DFT results

[HSE06 hybrid DFT] P2Ru2Th (Pnma): computed minimum vertical gap between the valence and conduction bands = 0.67 eV